Task: estimate the r²SCAN+D3(BJ) result for BiInSb$_2$Se$_6$ (R3m) (remark: without LO-TO splitting).
Answer: top zone-centre optical mode 206 1/cm

Task: estimate the DFT (PBEsol) result for LaLuY2O6 (Pm) (-1% uniaxial strain along [100]) (remark: without LO-TO splitting).
Answer: top zone-centre optical mode 575 1/cm